First-principles data

crystal; theory; remark; thermochemical threshold at 0 K [eV]
gas-phase ion-pair formation e⁻ + WCp → W⁺ + Cp⁻ + e⁻; r2SCAN-D4//ωB97X-D3(BJ); "not checked against measurements; a ground state's spin is unsure; a structure keeps a stray imaginary mode"; 9.41
gas-phase dissociative electron attachment e⁻ + SiCl2(NEt2) → SiCl(NEt2) + Cl⁻; B2GP-PLYP-D3(BJ)//ωB97X-D3(BJ); not checked against measurements; -0.83
the gas-phase dissociative ionization e⁻ + IrCp(CO)(PH3) → Ir(CO)(PH3) + Cp⁺ + 2 e⁻; PBE0-D3(BJ)//ωB97X-D3(BJ); not checked against measurements; 12.14
gas-phase dissociative ionization e⁻ + AlCl(OEt) → Al(OEt)⁺ + Cl + 2 e⁻; CCSD(T)//ωB97X-D3(BJ); not checked against measurements; 11.59
gas-phase dissociative electron attachment e⁻ + Al(NEt2) → Al⁻ + NEt2; ωB97M-V//ωB97X-D3(BJ); not checked against measurements; 3.42
the gas-phase dissociative ionization e⁻ + AlMe3(NMe3) → AlMe3 + NMe3⁺ + 2 e⁻; ωB97M-V//ωB97X-D3(BJ); not checked against measurements; 8.90
Ti(OH)⁻ + Cl dissociation channel of electron attachment to an isolated TiCl(OH) molecule; PBE0-D3(BJ)//ωB97X-D3(BJ); not checked against measurements; 4.47
gas-phase dissociative ionization e⁻ + GaMe3(PMe3) → GaMe3⁺ + PMe3 + 2 e⁻; PBE0-D3(BJ)//ωB97X-D3(BJ); not checked against measurements; 9.27
gas-phase dissociative electron attachment e⁻ + AlMeBr2 → AlMeBr⁻ + Br; B2GP-PLYP-D3(BJ)//ωB97X-D3(BJ); not checked against measurements; 2.78
gas-phase ion-pair formation e⁻ + BMe2Br → BMeBr⁺ + CH3⁻ + e⁻; r2SCAN-D4//ωB97X-D3(BJ); not checked against measurements; 10.98
dissociative (e,2e) ionization of gas-phase Sc(NH2) to NH2⁺ and neutral Sc; ωB97M-V//ωB97X-D3(BJ); not checked against measurements; 14.69
the gas-phase dissociative ionization e⁻ + Rh(O)H → RhH + O⁺ + 2 e⁻; ωB97M-V//ωB97X-D3(BJ); not checked against measurements; 17.30
gas-phase ion-pair formation e⁻ + SeH(NHMe) → SeH⁻ + NHMe⁺ (rearranged) + e⁻; r2SCAN-D4//ωB97X-D3(BJ); not checked against measurements; 6.09
gas-phase reaction e + MoSCl3 → MoCl3 + S⁺ + 2e; ωB97M-V//ωB97X-D3(BJ); not checked against measurements; 14.14
gas-phase ion-pair formation e⁻ + SiCl2(OSiMe3) → SiCl2⁻ + OSiMe3⁺ (rearranged) + e⁻; B2GP-PLYP-D3(BJ)//ωB97X-D3(BJ); not checked against measurements; 8.75
gas-phase ion-pair dissociation e⁻ + BH3 → BH2⁺ + H⁻ + e⁻; B2GP-PLYP-D3(BJ)//ωB97X-D3(BJ); not checked against measurements; 12.11